First-principles data

Cs2AuCdI (space group P4/nmm), at 2 GPa / rMS-RPBEl / near-Fermi-level density of states (DOS, window half-width ≈ 0.2 eV) 0.279 states/eV per atom